First-principles data

DFT (r2SCAN) predicts that a Ga atom (bonded to 4 O; 3.52 Å from the defect) at interstitial H (charge -1; as H on metal; nearest metals In at 1.7 Å, Ga at 2.8 Å, Ga at 3.5 Å and Zn at 3.7 Å) in low-density amorphous InGaZnO4 (4.75 g/cm³) (remark: such values missed their lab check; a learned potential made the glass; usually not the lowest form at this charge) has a quadrupole coupling C_Q of ⁷¹Ga of -21.1 MHz and a field-gradient asymmetry η of 0.58.